First-principles data

CmCo2 (space group Fd-3m), on the lattice of CmPt2 by GGA-PBEsol → N(E) within ~0.2 eV of EF 1.535 states/eV per atom, degree of spin polarisation around EF -73.99 %, largest local spin magnetic moment μ_spin 6.503 μB
Ba4MgTe5 (space group I4/mmm, #139) by GGA-PBEsol → electron effective mass 0.38 mₑ
SrSnV2O8 (space group P-3m1, #164) by GGA-PBEsol → atomic volume 15.3 Å^3/atom
Nb3W2V (space group P4/mmm, #123) by GGA-PBEsol (remark: without LO-TO splitting) → top zone-centre optical mode 256 cm⁻¹
GdTeSe2O (space group P4/nmm, #129), sheared by +1.2% between the [100] and [001] axes by HSE06 hybrid DFT → theoretical band-gap energy 0.00 eV
Sr2Au2SSeF2 (space group P4mm) by HSE06 hybrid DFT → theoretical direct band gap 1.334 eV
Cu3AsTe2Se2 (space group C2, #5), [001] axis strained uniaxially by +2% by HSEsol+SOC → theoretical band-gap energy 0.00 eV
Ti4V2CN (space group P-3m1, #164) by HSE06 hybrid DFT → atomic volume 12.8 Å^3/atom
Zn3Si (space group P63/mmc, #194), in the Cu3Si lattice by HSE06 hybrid DFT → N(E) within ~0.2 eV of EF 0.278 states/eV per atom
CdP2 (space group I4122, #98) by GGA-PBEsol → B0 54 GPa
InGa2P2As (space group I-4m2, #119), under 1.5 GPa by vdW-DF3-opt2 → theoretical band-gap energy 0.69 eV
ScPO4 (space group P2/c, #13) by GGA-PBEsol → ε(0) 22.6